Calculated properties

When a neutral In monovacancy (V_In) in BiAu₂In [Pmmn, No. 59] (32-atom host supercell, chemical potentials taken from the elemental phases) is calculated with MACE-MPA-0 (machine-learned potential), the defect formation energy is 1.33 eV. We ran DFT (PBEsol) on the PdPtCo₂(100) surface [P4/nmm, No. 129] (8.0 Å slab) and found that its net moment is 1.12 μB/atom. We ran LDA+U on Sn₂VO₆ [C2/m, No. 12] (remark: doubtful) and found that its mean electron mass is 3.01 m_e. We ran r2SCAN meta-GGA on a neutral S monovacancy (V_S) in ZnHf₄N₂S [P6̄m2, No. 187] (32-atom supercell) and found that its density of states within about 0.4 eV of the Fermi level is 0.321 states/eV per atom. When a neutral Sn-on-Mn antisite defect (Sn_Mn) in MnB₂SnO₆ [R3̄, No. 148] (40-atom supercell) is calculated with mTASK, the net spin moment of the cell is 15 μB and the largest spin moment on one atom is 4.719 μB. When a neutral Cd monovacancy (V_Cd) (site 2 of 8) in ordered CdS₀.₅Se₀.₅ [R3m, No. 160] (48-atom supercell) is calculated with r²SCAN+D3(BJ)-ATM (remark: doubtful), the net spin moment of the cell is 0.230 μB and the largest spin moment on one atom is 0.078 μB. We ran MACE-MPA-0 (machine-learned potential) on WCo₂Si₂ [I4/mmm, No. 139] and found that its energy of formation is -0.22 eV/atom. We ran BEEF-vdW on the BiSn₄Te₅(110) surface [I4/m, No. 87] (7.0 Å slab) and found that its work function is 3.94 eV.